Ru(0001) with no preadsorbed species, band of the umbrella of CH3 bonded to N (mixed with the antisymmetric deformation of CH3 bonded to N; 10 modes per cell) at the reacting site after the step Ta(NMe2)5 → Ta(NMe2)4* + NMe2*, A_cell = 1.0 nm² by GGA-PBEsol (remark: not checked against measurements; another conformer than in r2SCAN+rVV10; the product may have lower forms) => IR intensity per cell with the field normal to the surface 3.0 km/mol
α-cristobalite SiO2(101) with 4.9 single silanols per nm², band of the O-H stretch of weakly hydrogen-bonded OH bonded to Si (one mode per cell) at the reacting site before the step O-SiMe3* + ZnEt2 → O-ZnEt* + SiMe3Et (earlier: SiMe3(NMe2) binds at O-H and loses NMe2 as HNMe2), 1.6 nm² cell by GGA-PBEsol (remark: not checked against measurements; rough, from few k-points) => integrated IR absorption intensity per cell, summed over both in-plane polarisations 420 km/mol
H/Si(110) (H-capped everywhere but the reacting site), band of the bend of SiH bonded to three Si (8 modes per cell) at the reacting site after the step GeCl4(g) → GeCl3* + Cl* (at two bonded surface atoms (bare Si and bare Si)), A_cell = 1.3 nm² by GGA-PBEsol (remark: not checked against measurements; the product may have lower forms; rough, from few k-points) => integrated IR absorption intensity per cell, summed over both in-plane polarisations 2000 km/mol
hydroxylated monoclinic HfO2(001), with 7.6 bridging OH per nm², band of the bend of OH bonded to two Hf (mixed with the antisymmetric Hf-O stretch of O bonded to three Hf; the 3rd highest in wavenumber of 4 such; 2 modes per cell) at the reacting site after the step O-H* + O-HfCl3* → (O)2HfCl2* + HCl (earlier: HfCl4 binds at O-H and loses Cl as HCl; one surface proton had also moved), 1.1 nm² cell by GGA-PBEsol (remark: not checked against measurements; the product may have lower forms) => IR intensity per cell with the field normal to the surface 9.6 km/mol
(0001) surface of β-Si3N4 bearing 6.0 NH2 and 6.0 NH per square nanometer, band of the rock of CH3 bonded to N (the lower in wavenumber of 2 such; 2 modes per cell) at the reacting site before the step N-Hf(NH2)(NEtMe)2* + NH3 → N-Hf(NH2)2(NEtMe)* + HNEtMe (earlier: Hf(NEtMe)4 binds at N-H and loses NEtMe as HNEtMe, then NH3 replaces the grafted group's NEtMe with NH2, releasing HNEtMe), A_cell = 1.5 nm² by r²SCAN+rVV10 (remark: not checked against measurements) => IR intensity per cell with the field normal to the surface 0.7 km/mol
amorphous InGaZnO4 with 6.9 OH per nm², band of the wag of CH2 bonded to C and Zn (mixed with the rock of CH3 bonded to C; one mode per cell) at the reacting site before the step O-H* + O-ZnEt* → (O)2Zn* + C2H6 (earlier: ZnEt2 binds at O-H and loses Et as C2H6), 1.2 nm² cell by GGA-PBEsol (remark: not checked against measurements; one small patch, and a learned potential made the glass) => IR intensity per cell with the field normal to the surface 20 km/mol
hydroxylated α-Al2O3(0001) slab bearing 15.3 bridging OH per square nanometer of surface, band of the O-H stretch of hydrogen-bonded OH bonded to two Al and Zn (the higher in wavenumber of 2 such; one mode per cell) at the reacting site after the step O-SiMe3* + ZnEt2 → O-ZnEt* + SiMe3Et (earlier: SiMe3(NMe2) binds at O-H and loses NMe2 as HNMe2), A_cell = 1.4 nm² by rev-vdW-DF2 (remark: not checked against measurements; the product may have lower forms) => IR intensity per cell with the field normal to the surface 0.8 km/mol
Mo(110) with no preadsorbed species, band of the bend of SiH bonded to four Mo (the higher in wavenumber of 2 such; one mode per cell) at the reacting site after the step SiH3* → SiH2* + H* (earlier: SiH4 dissociates at its bond to H), A_cell = 1.1 nm² by GGA-PBEsol (remark: not checked against measurements; the product may have lower forms) => IR intensity per cell with the field normal to the surface 2.5 km/mol